First-principles data

According to transition-state theory on r2SCAN+rVV10 (no better than guessing on published processes), the initial uptake of bis(ethylcyclopentadienyl)ruthenium after the inhibitor bis(dimethylamino)dimethylsilane (100 Pa; a layer with a one-molecule gap in each cell wherever it stays) on bare TiN(100) compared with a-Si$_3$N$_4$ terminated by 4.3 NH$_2$ and 4.3 NH groups per nm² (precursor at 10 Pa) (remark: this method missed its lab check on sticking probabilities; first steps on ideal surfaces, not a film's selectivity; one patch of a glass that a learned potential made; the slab has a lower form; this approach missed its lab check on selectivity; uptake on Si3N4 is rough; uptake on TiN(100) is rough) has a log10(rate on TiN(100) / rate on Si$_3$N$_4$) at 150 °C of 17.9 and a log10(rate on TiN(100) / rate on Si$_3$N$_4$) at 250 °C of 14.6.